Computed values

Task: estimate the r²SCAN+SOC result for cubic La3YO (Pm-3m) (under an applied pressure of 2 GPa).
Answer: density of states within about 0.2 eV of the Fermi level 0.765 states/eV per atom

Q: What does r²SCAN give for orthorhombic Pd5Ag3 (Cmmm)?
A: The density of states within about 0.2 eV of the Fermi level is 0.740 states/eV per atom.

Task: estimate the HSE result for BaSrCa2Au4Zn4 (C2/m).
Answer: density of states within about 0.4 eV of the Fermi level 0.488 states/eV per atom and energy of mixing from BaCaAu2Zn2 and SrCaAu2Zn2 in the P-3m1 structure 2.448 meV/atom

Q: What does WC give for tetragonal CsNaHgSe2 (I-4m2)?
A: The hole mass (harmonic mean over directions) is 0.238 m_e, the shear modulus (Hill average) is 12.06 GPa, the Young's modulus (Hill average) is 30.46 GPa, the elastic constant C11 is 47.40 GPa and the elastic constant C12 is 11.70 GPa.

Q: What does GGA-PBEsol give for orthorhombic MoZrTa2Si2 (Fmm2)?
A: The density of states within about 0.2 eV of the Fermi level is 0.629 states/eV per atom, the shear modulus (Hill average) is 109.7 GPa, the Young's modulus (Hill average) is 279.2 GPa, the Drude plasma energy (mean over directions) is 2.827 eV, the resistivity times mean free path, ρλ (mean over directions) is 20.82 10⁻¹⁶ Ω m² and the Poisson's ratio (Hill average) is 0.273.

Task: estimate the GGA-PBEsol result for tetragonal SrClBr (P4/nmm).
Answer: mean electronic relative permittivity 3.237, long-wavelength refractive index (mean over directions) 1.799 and birefringence (extraordinary less ordinary index) -0.011

Task: estimate the TM result for tetragonal Mg4ZrAg (P4/mmm).
Answer: calculated band gap 0.0 eV

Task: estimate the LDA result for FePdAl2 (P4/mmm).
Answer: density of states within about 0.2 eV of the Fermi level 0.281 states/eV per atom and mean Fermi velocity 4.895 10⁵ m/s

Task: estimate the rSCAN result for HgSb2Te2Cl2 (C2/m) (remark: doubtful).
Answer: hole mass (harmonic mean over directions) 2.888 m_e

Task: estimate the LDA result for GaB2N2P (I-4m2) (+2.4% biaxial strain in the (001) plane, other dimensions held).
Answer: calculated smallest direct gap 0.931 eV

Q: What does DSH give for trigonal LaSc2In3N6 (P3m1)?
A: The calculated smallest direct gap is 1.990 eV.

Task: estimate the r²SCAN result for tetragonal WTi2Al (P42/mmc).
Answer: density of states within about 0.2 eV of the Fermi level 1.377 states/eV per atom

Q: What does MACE-MPA-0 (machine-learned potential) give for tetragonal TiW5Sb2 (P-4m2)?
A: The lowest optical phonon at the zone centre (negative if imaginary) is 58.07 cm⁻¹.

Task: estimate the mBEEF result for tetragonal Cu2InAuSn2 (P-4m2).
Answer: volume 20 Å³ per atom

Q: What does HSE give for Ba2ScBiO6 (R-3) (remark: doubtful: the cell is unstable against strain in DFT)?
A: The elastic constant C44 is 89.16 GPa, the Poisson's ratio (Hill average) is 0.238, the longitudinal speed of sound in a polycrystal is 6.021 km/s, the transverse speed of sound in a polycrystal is 3.531 km/s and the elastic Debye temperature is 477.1 K.

Task: estimate the r²SCANh+SOC result for monoclinic ordered YHf0.5Ti0.5NO2 (C2).
Answer: calculated band gap 3.2 eV